First-principles data

[r²SCAN+SOC] Zr3Bi2As (Cmcm): electronic DOS in a window of about ±0.4 eV centered on the Fermi energy = 0.515 states/eV per atom
[PBEsol] tetragonal IrPd8 (I4/mmm, no. 139): electronic DOS in a window of about ±0.2 eV centered on the Fermi energy = 2.013 states/eV per atom
[r²SCAN] C12H16Cl2AuN4O8 (P-1) (remark: doubtful: it includes the strain energy of another functional's geometry): ΔH_f = -0.1 eV atom⁻¹
[PET-OMat-S (machine-learned potential)] tetragonal TiFeNi2 (I4/mmm, no. 139), at the lattice parameters of TiFePt2: polycrystalline shear modulus in the Voigt-Reuss-Hill approximation = 34.97 GPa, E_Hill = 89.82 GPa, C11 = 94.15 GPa, C12 = 63.49 GPa, C13 = 50.17 GPa, C33 = 108.2 GPa